Simulation summary

| Compound | Case | Theory | ZPVE [eV] |
|---|---|---|---|
| gaseous Mo(CO)4(PMe3) | name: tetracarbonyl(trimethylphosphine)molybdenum | ωB97X-D3(BJ) | 4.062 |